First-principles data

DFT (LDA) predicts that V2MoFe (#123) has a density of states within about 0.4 eV of the Fermi level of 0.924 states/eV per atom. SevenNet-0+D3(BJ) (machine-learned potential) predicts that F incorporated on the O sublattice in Ba2LaRuO6 (#148) (1 in 18) (remark: not the ground state) has a substitution energy of -1.31 eV. WC gives Sc3GeS2 (P-3m1) a density of states within about 0.4 eV of the Fermi level of 0.478 states/eV per atom. DFT-PBEsol predicts that MnNi3Se6 (#148) has a net magnetic moment of 0.22 μB/atom. DFT (LDA) predicts that TiGaAl (I41/amd) has a density of states within about 0.4 eV of the Fermi level of 0.438 states/eV per atom, a shear modulus (Hill average) of 84.56 GPa, a Young's modulus (Hill average) of 206.3 GPa, an elastic constant C11 of 215.4 GPa, an elastic constant C12 of 77.26 GPa and an elastic constant C13 of 73.81 GPa. DFT-PBEsol predicts that vanadium incorporated on the Ti sublattice in MAX-phase Ti2GaC (1 in 16) has a substitution energy of 0.38 eV. TM gives Sr2In3Bi2 (#12) (remark: doubtful: it includes the strain energy of another functional's geometry) a formation energy of -0.44 eV/atom. DFT-HSE06 gives a neutral N interstitial in Hf4ZnN2S (P-6m2) (32-atom cell, from the pure elements) (remark: doubtful: it includes the strain energy of another functional's geometry) a formation energy of -0.64 eV. optB88-vdW gives neutral antisite Cr on the Ga sublattice in CrGaAl2 (#139) (32-atom cell) a density of states within about 0.4 eV of the Fermi level of 0.500 states/eV per atom, a spin polarisation near the Fermi level of 10.91 %, a net spin moment of the cell of 2.615 μB and a largest spin moment on one atom of 2.575 μB. PBEsol+DMFT predicts that a neutral H interstitial in Ca5CoO6 (C2/m) (36-atom cell) has a largest lasting moment of a d shell in the paramagnet of 2.923 μB and a largest instantaneous moment of a d shell of 2.939 μB. DFT-HSE06 predicts that a 2D sheet of AsP has an ionization energy of 6.32 eV. HSE12s gives Ti4FePd3(110) (#123) (10.0 Å film) a work function of 4.03 eV.